OH(ads) layer on TiSi(210) (Si-term., b < c < a), slab cell with a surface area of 0.97 nm² by rev-vdW-DF2 -> work function of the adsorbate-covered surface at 1.0 per nm² 4.48 eV, average net Bader charge on each adsorbate at 1.0 nm^-2 -0.55 e, work function of the adsorbate-covered surface at 4.1 per nm² 3.85 eV, average net Bader charge on each adsorbate at 4.1 nm^-2 -0.76 e, work function of the adsorbate-covered surface at 6.2 per nm² 4.02 eV, average net Bader charge on each adsorbate at 6.2 nm^-2 -0.69 e
Ag(111) substrate with a pseudomorphic Ni coating, 2 ML film by r2SCAN+rVV10 -> electron work function 4.17 eV, d_min(first layer–Ag_sub) 2.69 Å, Bader atomic charge averaged over the first layer 0.12 e, unsigned Hirshfeld spin moment per atom in the outermost layer 0.91 μ_B, d-band center of the top layer relative to the Fermi level -1.48 eV
an adlayer of NH on Mo(321), 1.11 nm² cell by rev-vdW-DF2 -> work function of the adsorbate-covered surface at 0.9 per nm² 4.28 eV, average net Bader charge on each adsorbate at 0.9 nm^-2 -0.95 e, work function of the adsorbate-covered surface at 3.6 per nm² 3.76 eV, average net Bader charge on each adsorbate at 3.6 nm^-2 -0.95 e, work function of the adsorbate-covered surface at 5.4 per nm² 3.40 eV, average net Bader charge on each adsorbate at 5.4 nm^-2 -0.95 e
molybdenum disilicide in I4/mmm, unsupported (110) film with a thickness of 1.13 nm, made, 5-layer slab by PBEsol on rescaled r2SCAN geometries (remark: this method missed its lab check on elements' work functions) -> Φ 4.23 eV